DFT results

Crystal; Symmetry; Functional; Result
Ag4CuAu3Bi4 intermetallic; I-42m, tetragonal; MACE-MPA-0 (machine-learned potential); "stiffness matrix element C44 9.02 GPa; polycrystalline Poisson's ratio ν (Hill average) 0.415; longitudinal sound velocity vl (polycrystalline) 2.505 km s⁻¹; vt (polycrystal) 0.955 km s⁻¹; Debye temperature from elastic constants 113.8 K"
PdCo8 intermetallic; I4/mmm, tetragonal; PET-OMat-S (machine-learned potential); "stiffness matrix element C44 127.4 GPa; polycrystalline Poisson's ratio ν (Hill average) 0.282; longitudinal sound velocity vl (polycrystalline) 5.580 km s⁻¹; vt (polycrystal) 3.075 km s⁻¹; Debye temperature from elastic constants 453.1 K"
CdZn3SnO6 (cadmium zinc tin oxide); R3m, rhombohedral; DFT-PBEsol; "stiffness matrix element C44 31.35 GPa; polycrystalline Poisson's ratio ν (Hill average) 0.391; longitudinal sound velocity vl (polycrystalline) 5.367 km s⁻¹; vt (polycrystal) 2.273 km s⁻¹; Debye temperature from elastic constants 329.2 K"
Nb3Ru intermetallic; Fm-3m, cubic; DFT (r2SCAN); "stiffness matrix element C44 68.41 GPa; polycrystalline Poisson's ratio ν (Hill average) 0.321; longitudinal sound velocity vl (polycrystalline) 5.942 km s⁻¹; vt (polycrystal) 3.050 km s⁻¹; Debye temperature from elastic constants 398.5 K"
Co2YSiSb; I4mm, tetragonal; SevenNet-l3i5 (machine-learned potential); "stiffness matrix element C44 52.37 GPa; polycrystalline Poisson's ratio ν (Hill average) 0.330; longitudinal sound velocity vl (polycrystalline) 5.016 km s⁻¹; vt (polycrystal) 2.526 km s⁻¹; Debye temperature from elastic constants 330.2 K"
PbSr3S4; P4/mmm; SevenNet-l3i5 (machine-learned potential); "stiffness matrix element C44 19.39 GPa; polycrystalline Poisson's ratio ν (Hill average) 0.274; longitudinal sound velocity vl (polycrystalline) 4.362 km s⁻¹; vt (polycrystal) 2.433 km s⁻¹; Debye temperature from elastic constants 266.4 K"
Ti4IrAg intermetallic; P4/mmm, tetragonal; PET-OMat-S (machine-learned potential); "stiffness matrix element C44 87.06 GPa; polycrystalline Poisson's ratio ν (Hill average) 0.294; longitudinal sound velocity vl (polycrystalline) 5.152 km s⁻¹; vt (polycrystal) 2.783 km s⁻¹; Debye temperature from elastic constants 362.9 K"
Rb2NaRhH6; P-3m1; BLYP; "stiffness matrix element C44 3.39 GPa; frequency of the highest optical mode at Γ in the computed cell 1739 cm⁻¹; polycrystalline Poisson's ratio ν (Hill average) 0.237; longitudinal sound velocity vl (polycrystalline) 2.864 km s⁻¹; vt (polycrystal) 1.682 km s⁻¹; Debye temperature from elastic constants 206.4 K"
Ir2PdAl3; P4/mmm; PET-OMat-S (machine-learned potential); "stiffness matrix element C44 100.9 GPa; polycrystalline Poisson's ratio ν (Hill average) 0.302; longitudinal sound velocity vl (polycrystalline) 5.219 km s⁻¹; vt (polycrystal) 2.777 km s⁻¹; Debye temperature from elastic constants 383.1 K"
Zn3Mg2S4Te; R3m, rhombohedral; DFT-PBEsol; "stiffness matrix element C44 8.13 GPa; polycrystalline Poisson's ratio ν (Hill average) 0.370; longitudinal sound velocity vl (polycrystalline) 4.730 km s⁻¹; vt (polycrystal) 2.149 km s⁻¹; Debye temperature from elastic constants 256.6 K"
Ga3Al3P2Bi4; P3m1; DFT-PBEsol; "stiffness matrix element C44 19.92 GPa; polycrystalline Poisson's ratio ν (Hill average) 0.306; longitudinal sound velocity vl (polycrystalline) 3.653 km s⁻¹; vt (polycrystal) 1.931 km s⁻¹; Debye temperature from elastic constants 212.6 K"
Ni2AgSn; P63/mmc; PET-OMat-S (machine-learned potential); "stiffness matrix element C44 26.71 GPa; polycrystalline Poisson's ratio ν (Hill average) 0.377; longitudinal sound velocity vl (polycrystalline) 4.172 km s⁻¹; vt (polycrystal) 1.854 km s⁻¹; Debye temperature from elastic constants 249.4 K"